Simulation summary

DFT-LDA gives the point defect v_{Na}⁰ (site 2 of 2) in disodium peroxide [P-62m, no. 189] (36-atom cell) (remark: doubtful: the moment doesn't fit the electron count, so bands are partly filled on this k-mesh) a total spin moment per cell of 0.884 Bohr magnetons and a maximum local spin moment of 0.072 Bohr magnetons.
r2SCAN+D4 predicts that the point defect v_{Si}⁰ (site 1 of 2) in kyanite (Al2O5Si) [P-1, no. 2] (32-atom cell) has a total spin moment per cell of 4 Bohr magnetons and a maximum local spin moment of 0.740 Bohr magnetons.
PBEsol+D3(BJ) predicts that the point defect Ba_{La} in lanthanum sesquioxide [C2/m, no. 12] (under -4.5% of biaxial strain in the (11-20) plane, 25% Ba) has a total spin moment per cell of 1 Bohr magnetons and a maximum local spin moment of 0.227 Bohr magnetons.
DFT (PBEsol) gives Ag substituting for Ca in CaIn2O4 [I41/amd] (1 in 4) a total spin moment per cell of 0.999 Bohr magnetons and a maximum local spin moment of 0.348 Bohr magnetons.
DFT (PBE) gives Ga substituting for Si in alpha-quartz SiO2 [P3121] (1 in 9) a total spin moment per cell of 1 Bohr magnetons and a maximum local spin moment of 0.151 Bohr magnetons.
LAK gives the point defect Lu_{Zr} (site 2 of 2) in HfO8Zr3 [Amm2, no. 38] (1 in 6) a total spin moment per cell of 1 Bohr magnetons and a maximum local spin moment of 0.085 Bohr magnetons.
mBJ gives Fe substituting for Ru in marcasite-type RuSb2 [Pnnm] (under -2.4% of biaxial strain in the (001) plane, 12.5% Fe) a total spin moment per cell of 2 Bohr magnetons and a maximum local spin moment of 1.877 Bohr magnetons.
SCAN predicts that the point defect B_{Si} (site 2 of 2) in N4Si2Sn [P2_1/m, no. 11] (1 in 8) has a total spin moment per cell of 0.998 Bohr magnetons and a maximum local spin moment of 0.281 Bohr magnetons.
r2SCAN meta-GGA predicts that As substituting for S in wurtzite MgS [P63mc] (6.25% As) has a total spin moment per cell of 0.999 Bohr magnetons and a maximum local spin moment of 0.334 Bohr magnetons.
DFT (PBE) predicts that the point defect Ga_{Ge} in GeHfO4 [P6_3mc, no. 186] (1 in 6) has a total spin moment per cell of 1.001 Bohr magnetons and a maximum local spin moment of 0.138 Bohr magnetons.
r2SCAN+rVV10 gives the point defect Cd_{Fe} in Br2Fe2O5Sr3 [I4/mmm, no. 139] (1 in 4) (remark: not the ground state) a total spin moment per cell of 13.96 Bohr magnetons and a maximum local spin moment of 3.732 Bohr magnetons.
r2SCAN+D3(BJ) gives the point defect Pb_{Ga} (site 1 of 2) in AlGaN2 [P3m1, no. 156] (25% Pb) (remark: doubtful: the moment doesn't fit the electron count, so bands are partly filled on this k-mesh) a total spin moment per cell of 0.829 Bohr magnetons and a maximum local spin moment of 0.151 Bohr magnetons.
r2SCAN meta-GGA gives the point defect Cl_{Te} (next to 2 Mn and 2 Zn) in MnTe3Zn2 [Cm, no. 8] (1 in 18) (remark: doubtful) a total spin moment per cell of 0.057 Bohr magnetons and a maximum local spin moment of 4.304 Bohr magnetons.
DFT (PBEsol) gives a neutral N interstitial in ScIn3Al2N6 [Cm] (36-atom cell) a total spin moment per cell of 1 Bohr magnetons and a maximum local spin moment of 0.368 Bohr magnetons.
r2SCAN meta-GGA gives the point defect Sb_{Ge} (site 5 of 5) in germanium carbide [Cm, no. 8] (1 in 15) (remark: doubtful) a total spin moment per cell of 0.139 Bohr magnetons and a maximum local spin moment of 0.008 Bohr magnetons.
DFT-LDA gives the point defect Y_{Sr} in cubic strontium difluoride [Fm-3m, no. 225] (1 in 8) (remark: doubtful) a total spin moment per cell of 0.092 Bohr magnetons and a maximum local spin moment of 0.002 Bohr magnetons.
WC gives Bi substituting for Sn in SnSiO4 [Cmmm] (1 in 4) (remark: doubtful) a total spin moment per cell of 0.260 Bohr magnetons and a maximum local spin moment of 0.056 Bohr magnetons.
r2SCAN meta-GGA gives the point defect v_{N}⁰ (site 4 of 4) in α-trisilicon tetranitride (28-atom cell) a total spin moment per cell of 1 Bohr magnetons and a maximum local spin moment of 0.118 Bohr magnetons.
HSE06 hybrid DFT predicts that the point defect F_{i}⁰ in beta-manganese(IV) oxide (24-atom cell) has a total spin moment per cell of 1 Bohr magnetons and a maximum local spin moment of 2.581 Bohr magnetons.
RPBE gives the point defect Nb_{W} in tetragonal calcium wolframate (1 in 4) a total spin moment per cell of 1 Bohr magnetons and a maximum local spin moment of 0.176 Bohr magnetons.
DFT (PBEsol) gives the point defect Hg_{Al} in Al2LaO6Y [R32, no. 155] (1 in 8) a total spin moment per cell of 1 Bohr magnetons and a maximum local spin moment of 0.199 Bohr magnetons.
DFT (PBEsol) gives the point defect v_{Sb}⁰ (next to 3 Al and 1 In) in AlInSb2 [R3m, no. 160] (28-atom cell) (remark: doubtful: the moment doesn't fit the electron count, so bands are partly filled on this k-mesh) a total spin moment per cell of 0.739 Bohr magnetons and a maximum local spin moment of 0.093 Bohr magnetons.
r2SCAN meta-GGA gives Cl substituting for S (next to 1 Be and 3 Zn) in Mg2BeZn2S5 [R3m] (1 in 20) (remark: doubtful) a total spin moment per cell of 0.263 Bohr magnetons and a maximum local spin moment of 0.015 Bohr magnetons.
PBE+D3 predicts that the point defect Sn_{Ga} in AlGa3N4 [P-43m, no. 215] (8.33% Sn) (remark: doubtful) has a total spin moment per cell of 0.282 Bohr magnetons and a maximum local spin moment of 0.084 Bohr magnetons.